Computed values

Calculations on CrC₂ (P6₄22, #181) with PBEsol yield a lowest Γ-point phonon frequency excluding acoustic modes (imaginary reported as negative) of -474.5 cm⁻¹.